DFT results

compound & space group & case & theory & remark & result \\
\hline
Ga3AuPd2Mg3 & P-62m & - & DFT-HSE06 & doubtful: it includes the strain energy of another functional's geometry & formation energy -0.58 eV per atom \\
MnCd2S3 & P6_3mc & under biaxial strain of +1% in the (11-20) plane & DFT-r2SCAN & not the ground state & lowest optical phonon at the zone centre (negative if imaginary) 26.32 cm⁻¹ \\
In4AsP3 & Pm-3m & - & GFN1-xTB (tight binding) & - & shear modulus (Hill average) 44.20 GPa; Young's modulus (Hill average) 115.0 GPa; highest zone-centre vibration of the computed cell 277.2 cm⁻¹; energy of mixing from InP and InAs in the Fm-3m structure -41.13 meV/atom; Poisson's ratio (Hill average) 0.302; longitudinal speed of sound in a polycrystal 4.868 km/s \\
Sc5AgSe8 & F-43m & - & DFT-PBEsol & - & electron effective mass 0.58 electron masses \\
Al4PAsSb2 & Amm2 & - & DFT-r2SCAN & - & electron effective mass 0.22 electron masses \\
Ta6O & C2/m & under biaxial strain of +2.4% in the (001) plane & DFT-PBEsol & without LO-TO splitting & highest zone-center phonon 644 cm⁻¹ \\
RhLiRb2F6 & Fm-3m & - & DFT-PBEsol & - & lowest optical phonon at the zone centre (negative if imaginary) 96.29 cm⁻¹ \\
CuAgInPd & P4mm & - & optB88-vdW & - & volume 16.9 Å³ per atom \\